Calculated properties

MgCdO2 (P-4m2) was studied in DFT (PBE), where its theoretical band gap equals 1.09 eV.
A neutral missing oxygen atom (v_{O}) (next to 3 Cd and 1 Zn) in ordered Cd0.5Zn0.5O (P3m1, trigonal) (supercell of 36 atoms) was studied in AM05, where its theoretical largest spacing between adjacent energy levels near the Fermi level equals 1.031 eV and its theoretical E_gap (HOMO-LUMO) equals 1.031 eV.
A (001)-oriented film of CuAl5 (~13 Å thick ({111} of the parent cubic lattice), outermost Al replaced by Ga) was studied in DFT (PBEsol), where its theoretical band gap equals 0.00 eV.
Na2MgCl4(1 0 0) (Pbam, orthorhombic) (13.7 Å thick) was studied in PBEsol+D3, where its theoretical band gap equals 4.12 eV.
LaY2NbO7 (Cmcm) was studied in HSE06@PBE, where its theoretical band gap equals 4.99 eV.
ZrSiC2(11-20) (P3m1, trigonal) (8.2 Å thick) was studied in hybrid DFT (HSE06) (remark: doubtful: the cells may differ in a second way, such as a distortion that only some of them made, so their differences needn't come from the stated change), where its theoretical smallest direct gap equals 1.116 eV.
Within DFT (r2SCAN), the (11-20) surface of hexagonal FeTe (P63/mmc) (6.0 Å film) is found to have a net magnetization of 1.28 μ_B/atom.
C substituting for N (site 2 of 2) in beta-Si3N4 (P63/m) (6.25% C) was studied in DFT (PBEsol), where its total magnetic moment per cell equals 1 μB and its maximum local spin moment equals 0.343 μB.
BiSbMnFeO6 (R3, rhombohedral) was studied in DFT (PBEsol) (remark: doubtful: the cell and its end members may not have kept one structure), where its mixing energy relative to Bi2MnFeO6 and Sb2MnFeO6 in the R3 structure equals -1.904 meV/atom.
The (11-20) surface of In2PAs (R3m) (10.6 Å film) was studied in DFT (r2SCAN), where its ionization potential (IP) equals 5.24 eV.
Within r2SCAN+D3(BJ), a freestanding sheet of ZrTe5 (Cmcm, orthorhombic) (2-layer slab) is found to have a mean nearest-neighbour distance of 2.885 Å, a distance between the outermost atomic planes of 12.84 Å and an average spacing between neighboring layers of 7.422 Å.
Within RPBE, Ti2TaNbO8 (Immm, orthorhombic) (remark: doubtful) is found to have a DOS near EF (about ±0.4 eV) of 0.462 states/eV per atom, a degree of spin polarisation around EF of 56.74 % and a mixing energy relative to TiTaO4 and TiNbO4 in the Cmmm structure of -4.925 meV/atom.